YCr3Ga2 (space group P6/mmm); DFT (PBE); magnetization M 0.58 μ_B/atom
Ba3Cl2O5Tb2 (space group I4/mmm), (110) in-plane biaxial strain of +2.4%; DFT (PBEsol); magnetization M 1.00 μ_B/atom
Sr4TiCoO8 (space group Cmmm), at 4 GPa; HSE06 hybrid DFT; magnetization M 0.07 μ_B/atom
FeCoNi14 (space group Amm2); optPBE-vdW; magnetization M 0.77 μ_B/atom
Pt4NiCu3 (space group P4/mmm), +3% uniaxial strain along [100], other dimensions held; DFT (PBEsol); magnetization M 0.19 μ_B/atom
AgCoRu6 (space group P2/m); DFT (PBEsol); magnetization M 0.18 μ_B/atom
L21 InMnPd2, (001) in-plane biaxial strain of +3%; SCAN+rVV10; magnetization M 1.11 μ_B/atom
FeGa2MnNi4 (space group P4/mmm), +3% [001] uniaxial strain; DFT (PBEsol); magnetization M 0.90 μ_B/atom